Simulation summary

Calculations on orthorhombic CsNaTiO3 (Cmcm, orthorhombic) with SCAN yield a calculated energy gap of 3.98 eV.

Calculations on tetragonal KAlSiO4 (I-4, tetragonal) ((110) plane strained biaxially by +3.6%) with HISS yield a calculated energy gap of 7.03 eV.

Calculations on Sr2CuO2F2 (I4/mmm) with r2SCAN yield a calculated energy gap of 0.00 eV.

With LDA, we obtain for trigonal In3NPAs (P3m1, trigonal) a calculated energy gap of 0.00 eV.

Calculations on BaPd (P63/mmc) with r²SCAN+rVV10 yield a calculated energy gap of 0.00 eV.

Calculations on tetragonal MgHgTe2 (I-42d, tetragonal) with DD-RSH-CAM yield a calculated energy gap of 1.74 eV.

With RS-DDH, we obtain for rhombohedral CsOsF6 (R-3m, rhombohedral) (at the lattice parameters of FrOsF6) a calculated energy gap of 6.65 eV.

Calculations on TiS (P63/mmc) (+3% shear strain between [11-20] and [1-100]) with vdW-DF2 yield a calculated energy gap of 0.00 eV.

With TASK, we obtain for trigonal AlB2N3 (P3m1, trigonal) a calculated energy gap of 4.26 eV.

Calculations on trigonal HfPbSe3Te (P3m1, trigonal) (ε_biax = +2.4% in the (0001) plane, all other strains zero) with LDA yield a calculated energy gap of 0.00 eV.

With HSE06, we obtain for orthorhombic Ag3In (Pmm2, orthorhombic) a calculated energy gap of 0.00 eV.

Calculations on YZn6Sb (P4/mmm) with HISS yield a calculated energy gap of 0.00 eV.